Simulation summary

Q: What does r2SCAN+rVV10 give for ScP$_2$S$_6$ [#146]?
A: The N(E$_F$) is 0.53 per eV per atom.